DFT results

Task: estimate the DD-PBE0 on HSE06 geometries result for Fe on Ge's site in rutile GeO2 in P42/mnm (charge -1, spin 5/2, about D2h symmetry, nucleus: Ge with 6 O at 1.84 to 1.93 Å, 2.87 Å from the atom with the most spin, mean of 2 alike).
Answer: ⁷³Ge quadrupolar coupling constant -25.0 MHz and net unpaired spin inside the atomic Voronoi polyhedron 0.003 electrons

Q: What does PBE0-D3(BJ)/SMD//B3LYP-D4 give for the Si etch reaction in which HF$_2$⁻(aq) accompanied by NH$_4$⁺(aq) cleaves the Si-Si bond of the model cluster SiH$_2$(OH)-SiH$_3$ (associative route in 1 M pre-associated etchant with 3 extra explicit solvent waters) (remark: this method missed its lab check)?
A: The free energy of the pre-reaction complex with respect to the isolated reactants at 25 °C is 13.7 kJ mol⁻¹, the Gibbs free energy of the first intermediate (adduct) relative to the separated reactants at 25 °C is 17.5 kJ mol⁻¹, the Gibbs free energy change ΔG on going from the separated reactants to the second TS (Si–F bond formation) at 25 °C is 70.8 kJ mol⁻¹, the ΔG(IM2) relative to isolated reactants (adduct, T = 25 °C) is 55.8 kJ mol⁻¹, the G(TS3) − G(separated reactants), Si–Si breaks, 25 °C is 78.1 kJ mol⁻¹ and the relative Gibbs energy of IM3 at 25 °C (bond broken, new group bound to the center, separated reactants = 0) is 53.4 kJ mol⁻¹.

Q: What does r2SCAN ΔSCF on r2SCAN+rVV10 geometries give for an N atom (bonded to N and O) of intact adsorbed N2O on bare AlN(10-10) (coverage 1.08 per nm²) (remark: not checked against measurements)?
A: The initial-state part of the N 1s shift (relative to N bonded to N and O in gaseous N2O) is -3.83 eV.

Task: estimate the r2SCAN+rVV10//rev-vdW-DF2 result for RhF$_6$ on the Al/Rh-terminated RhAl(110) surface at an initial Rh adatom coverage of 15.8 nm⁻² (periodic surface cell of 1.01 square nanometres) (remark: the same calculation in rev-vdW-DF2 missed its lab check on clean surfaces; the surface itself rearranges; may include the slab's own magnetism; the program warned about an electronic state).
Answer: adsorption energy, with more negative values meaning stronger binding -5.11 eV